crystal  case  functional  remark  molybdenum 3d5/2 electron binding energy below the Fermi level after calibration against a single experimental peak [eV]  Mo 3d5/2 binding energy shift relative to the substrate peak [eV]
Mo(110)-(2×1)-O (θ = 1/2, 3-fold hollow sites)  surface Mo atom (bonded to H, O and 10 Mo; 1.2 Å below the adsorbate-free surface's top heavy atom) beside reacted HexSH (split into C6H13S (on Mo) and H (on Mo)), 0.89 nm⁻² coverage  PBEsol ΔSCF on r2SCAN+rVV10 geometries  its lab check passed, but had no case like this; other products may be lower  228.01  0.11